Task: estimate the r²SCAN result for the neutral As vacancy (site 4 of 6) in trigonal InAl3PAs3 (space group P3m1) (cell size N_atoms = 48).
Answer: computed width of the largest electronic gap close to EF 0.304 eV and computed E_LUMO − E_HOMO 0.000 eV

Task: estimate the HSE06+D3(BJ) result for a sheet of TiF (space group R-3m) (2 layers).
Answer: mean density of states in a window of roughly ±0.2 eV centred on EF 0.261 states/eV per atom

Q: What does r²SCAN give for orthorhombic Fe2Ni3Pt4 (space group Fmm2) (remark: doubtful: it includes the strain energy of another functional's geometry)?
A: The enthalpy of formation is -0.2 eV/atom.

Q: What does r²SCAN give for the (010) surface plane of orthorhombic ordered Rb0.5K0.5Au (space group Amm2) (7.0 Å thick film) (remark: doubtful: the cells may differ in a second way, such as a distortion that only some of them made, so their differences needn't come from the stated change)?
A: The work function Φ is 2.8 eV.

Task: estimate the HSE result for the (110) surface plane of tetragonal Sc2RhPd (space group P4/mmm) (11.3 Å thick film).
Answer: work function Φ 3.9 eV

Task: estimate the r²SCAN result for a neutral Cr vacancy in CrCo3 (space group P4/mmm) (32-atom cell) (remark: doubtful).
Answer: mean density of states in a window of roughly ±0.4 eV centred on EF 0.862 states/eV per atom, spin polarisation of the electronic states near the Fermi level -34.68 %, cell spin magnetic moment 44.65 Bohr magnetons and max. atomic spin moment ms 2.798 Bohr magnetons

Task: estimate the HSE result for YTi2Co3 (space group P4/mmm).
Answer: mean density of states in a window of roughly ±0.2 eV centred on EF 0.275 states/eV per atom

Q: What does B3LYP give for a Pb dopant on a Ga site (site 1 of 2) in monoclinic MnGa2S2Se2 (space group C2) (substituted fraction x = 1/10) (remark: doubtful)?
A: The computed width of the largest electronic gap close to EF is 1.301 eV.

Task: estimate the N12-SX result for monoclinic SrAgO2 (space group C2/m) (remark: doubtful).
Answer: effective mass of electrons 0.53 m_e

In experiments on undoped WO3 (phase not stated), the band gap is 2.8 eV (orthorhombic).
Q: What does GGA-PBEsol give for the neutral O vacancy (next to 1 W) in h-tungstia (space group P6_3/mcm) (cell size N_atoms = 24)?
A: The computed width of the largest electronic gap close to EF is 1.048 eV and the computed E_LUMO − E_HOMO is 0.000 eV.

Task: estimate the rev-vdW-DF2 result for Au substituting for Ge in Ge2As2Te5 (space group P-3m1) (1 in 8).
Answer: substitutional energy 0.3 eV

Task: estimate the HSE result for monoclinic Ga2AlNP2 (space group Cm).
Answer: computed width of the largest electronic gap close to EF 0.752 eV and computed E_LUMO − E_HOMO 0.752 eV

Q: What does GGA-PBEsol give for MnFeSi (space group P-62m)?
A: The V/N is 11 A^3/atom.

Q: What does evGW@r2SCAN give for monoclinic ordered Sn0.3Ge0.1Si0.6 (space group Cm)?
A: The computed width of the largest electronic gap close to EF is 0.535 eV and the computed E_LUMO − E_HOMO is 0.535 eV.

Q: What does HSEsol give for the (010) surface of Mg2AgInS4 (space group Cm) (8.1 Å film)?
A: The computed direct gap Eg,dir is 2.553 eV.

Q: What does r2SCAN+D3(BJ) give for tetragonal MgLa2Y (space group P4mm)?
A: The mean density of states in a window of roughly ±0.2 eV centred on EF is 1.218 states/eV per atom and the average Fermi velocity is 2.972 10⁵ m/s.

Task: estimate the r²SCAN result for the neutral Mg vacancy in monoclinic Mg2Pd5Au5 (space group C2/m) (cell size N_atoms = 36).
Answer: mean density of states in a window of roughly ±0.4 eV centred on EF 0.391 states/eV per atom

Q: What does GGA-PBEsol give for a neutral Au vacancy in Mg4Sc5Au (space group P4/mmm) (40-atom cell, from the pure elements)?
A: The defect formation enthalpy ΔHf is 2.6 eV.

Q: What does r²SCAN give for a neutral Te vacancy (site 2 of 9) in a sheet of Bi3InSb2Te9 (30-atom cell, from the pure elements)?
A: The defect formation enthalpy ΔHf is 1.6 eV.

Task: estimate the HSE result for an Au dopant on a Mo site in monoclinic molybdenum monoboride (space group C2/c) (substituted fraction x = 1/14).
Answer: mean density of states in a window of roughly ±0.4 eV centred on EF 0.325 states/eV per atom

Q: What does GGA-PBEsol give for a neutral Te-on-Y antisite defect (5-fold site) in rhombohedral Y8CTe3S3 (space group R-3m) (cell size N_atoms = 30)?
A: The mean density of states in a window of roughly ±0.4 eV centred on EF is 0.432 states/eV per atom.

Q: What does v2-sregTM give for a 2D form of trigonal Pb2Bi2S5 (space group P-3m1) (1L)?
A: The computed energy band gap is 1.0 eV.

Q: What does HSE give for the (110) surface plane of zinc blende beryllium polonide (6.2 Å thick film)?
A: The average nearest-neighbor distance is 2.482 angstrom, the film thickness measured between the outermost atomic centers is 4.452 angstrom and the closest atom–atom distance is 2.467 angstrom.

Task: estimate the EAM (force field) result for the (001) surface plane of orthorhombic trinickel aluminide (space group Pmmn) (12.8 Å thick film).
Answer: E_surf 2.1 J/m²

Task: estimate the DFT-LDA result for the neutral Cu vacancy in cubic MnPdCu4 (space group F-43m) (cell size N_atoms = 24).
Answer: mean density of states in a window of roughly ±0.4 eV centred on EF 0.492 states/eV per atom, spin polarisation of the electronic states near the Fermi level -24.09 %, cell spin magnetic moment 16.23 Bohr magnetons and max. atomic spin moment ms 3.722 Bohr magnetons

Task: estimate the SG4 result for tetragonal HgMoIr2 (space group P4/mmm).
Answer: computed energy band gap 0.0 eV

Q: What does r2SCAN+D3(BJ) give for a sheet of InSbSSe2 (remark: doubtful)?
A: The E_vac − E_CBM is 4.4 eV.

Q: What does HSE03 give for a neutral Rh-on-Pt antisite in ScRh2PtB (space group P4/mmm) (30-atom cell)?
A: The mean density of states in a window of roughly ±0.4 eV centred on EF is 0.278 states/eV per atom.

Task: estimate the HSE result for a Br dopant on a S site (site 2 of 2) in monoclinic Y4AgSeS2 (space group P2/m) (substituted fraction x = 1/8).
Answer: substitutional energy 2.4 eV

Task: estimate the r²SCAN result for a Sn dopant on a Ge site (site 4 of 8) in monoclinic Ge11Si (space group C2) (substituted fraction x = 1/33).
Answer: cell length a 5.676 angstrom, length of lattice vector b 17.01 angstrom, length of lattice vector c 5.679 angstrom, doped-site bond distance d_avg, averaged over the 4 nearest neighbours 2.582 angstrom and relative change in mean atomic volume 1.369 %

Task: estimate the r²SCAN result for triclinic Ge2SnSi3C6 (space group P1) (remark: doubtful: the cell and its end members may not have kept one structure).
Answer: mixing energy relative to GeSi2C3 and GeSn2C3 in the Cm structure 72.47 meV per atom

Q: What does HSE12s give for monoclinic Sc6GeS5 (space group C2/m)?
A: The computed energy band gap is 0.0 eV.